According to r²SCAN, V4NiPd2 (space group Cmmm) has a V/N of 13.5 A^3/atom.

At the PET-OMAD-S (machine-learned potential) level, ordered LaTe0.75S1.25 (space group P2, no. 3) shows a V/N of 26.0 A^3/atom.

According to r²SCAN, Lu2NBi (space group P4/nmm, no. 129) has a V/N of 21.9 A^3/atom.

According to HSEsol, Ti5Mo3 (space group Pmm2, no. 25) has a V/N of 15.9 A^3/atom.

At the r²SCAN level, InAlNSb (space group P3m1, no. 156) shows a V/N of 21.6 A^3/atom.

At the MACE-MPA-0 (machine-learned potential) level, Y4TeS4 (space group P-1, no. 2) shows a V/N of 26.0 A^3/atom.

According to MACE-MPA-0 (machine-learned potential), Eu2Ti2O5 (space group P4/mmm, no. 123) has a V/N of 13.2 A^3/atom.

At the GGA-PBEsol level, Ti3TaRu2 (space group P4/mmm, no. 123) shows a V/N of 15.0 A^3/atom.